Computed values

clean (110) facet of Mo, MoO2Cl2 adsorbed on a full inhibitor layer of aniline (bound by aniline → C6H6N* + ½ H2; 2.6 per nm²), less one molecule per cell,, surface cell area 1.54 nm² / optB88-vdW//r²SCAN+rVV10 (remark: not checked against measurements) / non-dissociative adsorption energy (negative if bound): -5.16 eV
TiF₄ + CH₃ → TiF₃ + CH₃F (abstraction, gas phase) / transition-state theory with Eckart tunneling on ωB97M-V//ωB97X-D3(BJ) (remark: not checked against measurements) / common logarithm of the limiting high-pressure reaction probability per collision at 100 °C: -19.1 / common logarithm of the limiting high-pressure reaction probability per collision at 200 °C: -15.7 / common logarithm of the limiting high-pressure reaction probability per collision at 300 °C: -13.5 / common logarithm of the limiting high-pressure reaction probability per collision at 400 °C: -12.0
bare, unpassivated (100) TiN, Cl atom (bonded to Ti of the surface) of reacted HCl (split into Cl (on Ti) and H (on Ti)), surface coverage 0.86 nm⁻² / r²SCAN ΔSCF on r²SCAN+rVV10 geometries (remark: not checked against measurements; other products may be lower) / Cl 2p3/2 XPS chemical shift referenced to Cl bonded to H in the free HCl molecule after addition of the adsorbate-free surface's work function: -6.64 eV / Cl 2p3/2 initial-state shift vs. H-bound Cl in HCl(g), adsorbate-free surface work function added: -3.01 eV / core-hole screening part of the Cl 2p3/2 CLS relative to Cl bonded to H in an isolated HCl molecule, with the pre-adsorption surface work function added to the binding energy: -3.63 eV
a shorted capacitor of wurtzite Al0.67Sc0.33N (0001) between Pt(111) electrodes, 8 cation planes thick, ordered alloy with zigzag chains of the rarer cation, fcc Pt strained to fit the film, abrupt single-domain model, with 1/3 N added for each outermost cation at its top interface, polarized toward the top interface / LDA on r²SCAN+rVV10 geometries (remark: not checked against measurements; includes any change in the interface's reconstruction) / uncorrected reaction energy for N uptake by the stoichiometric interface from N₂ at 0 K: -0.18 eV per N added
monoclinic P21/c Hf₀.₅Zr₀.₅O₂ doped with 6.25% Ti on the cation sites, Hf₁₅Zr₁₅Ti₂O₆₄ SQS supercell, one configuration, matched to the polar phase's (111) plane at -2% biaxial strain, own lowest-energy orientation / GGA-PBEsol (remark: not checked against measurements; the monoclinic phase is strongly distorted) / relative energy (polar Pca2_1 film = 0): -11.0 meV per formula unit
hydroxylated monoclinic ZrO₂(-111) with 4.5 bridging OH nm⁻², reaction C4H10O3P* + H2O → BuPO3H2 + OH* at a full inhibitor layer of butylphosphonic acid (bound by BuPO3H2 + OH* → PC4H10O3* + H2O; 4.5 per nm²), 1.33 nm² surface unit cell, gas-phase pressure of 10 Pa / transition-state theory on ωB97M-V//r²SCAN+rVV10 (remark: r2SCAN+rVV10 missed its lab check on layers' densities and losses; a higher saddle may lie on the way; the reference surface relaxed to a lower form) / Arrhenius activation energy at 250 °C, relative to the adsorbed state: 0.80 eV / common logarithm of the forward reaction rate coefficient (per second, from the adsorbed state) at 250 °C: 4.2 / lg(k_rev/s⁻¹), T = 250 °C: 12.6 / log10 γ (γ = reaction probability per collision) at 250 °C: -14.8
gas-phase DEA reaction TaFCl₄ + e⁻ → TaCl₄⁻ + F / r²SCAN-D4//ωB97X-D3(BJ) (remark: not checked against measurements; a ground state's spin is unsure) / 0 K thermochemical limit for the reaction: 3.81 eV
defective anatase TiO₂ (8 f.u. cell, 2 O → N, 1 O vacancy), energetically most favorable arrangement found, stress-free cell (C2/m) / r²SCAN+rVV10 (remark: not checked against measurements) / N character of the VBM: 0.52 / O character of the VBM: 0.39 / Ti character of the VBM: 0.09 / CBM Ti fraction: 0.97
Si₀.₅Ge₀.₅(100)-(2×1) surface, each dimer atom capped by one H, etch step (*Si)SiF3 + HF(g) → *SiH + SiF4(g) (HF breaking the last Si-Si back bond; once the site has reacted with 2 HF), site with one Si initially bonded to three F (1.58, 1.59, 1.59 Å) and one Si (2.33 Å), cell area 1.22 nm² / HSE06-D3(BJ)//r²SCAN+rVV10 (remark: r2SCAN+rVV10 missed its lab check on barriers; one random arrangement of the alloy) / ΔE‡ relative to the adsorbed state: 1.67 eV / ETS − E_separated reactants: 1.43 eV / reverse barrier from the adsorbed products: 3.06 eV
monoclinic gallium(III) oxide, Ca on the Ga site, 1×10²⁰ defects per cm³ on octahedral gallium sites, each of charge -1, ignoring scattering by free electrons and holes, mean over crystal directions / HSE06 (partly with r²SCAN force constants) + T-matrix and Boltzmann transport (remark: the same calculation in r2SCAN missed its lab check on dopants that give free carriers; the defect's scattering is probably a little low) / lattice thermal conductivity κL at 200 K: 23.5 W/mK / lattice thermal conductivity κL at 400 K: 10.9 W/mK / lattice thermal conductivity κL at 600 K: 7.23 W/mK
bare Cu(110), (dimethylamino)trimethylsilane adsorbed, 1.08 nm² cell / rev-vdW-DF2//r²SCAN+rVV10 (remark: this method missed its lab check on desorption) / non-dissociative adsorption energy (negative if bound): -0.92 eV
non-crystalline In–Ga–Zn oxide with [In]:[Ga]:[Zn] = 2:1:2, O atom (neighbours In at 2.13 Å (which has 5 O), In at 2.20 Å (6 O), In at 2.22 Å (5 O), In at 2.52 Å (6 O); 2.34 Å from the defect) at an O vacancy (charge +2; the missing O was bonded to 3 In and 1 Zn; nearest metals In at 2.1 Å, Zn at 2.1 Å, In at 2.3 Å, In at 2.7 Å and In at 3.3 Å) / r²SCAN with half a core hole (remark: such values missed their lab check; a learned potential made the glass) / defect-induced shift of the same atom's O K-edge onset: -0.14 eV / ΔE_centroid (O K-edge XAS, relative to the same atom without the defect): 0.16 eV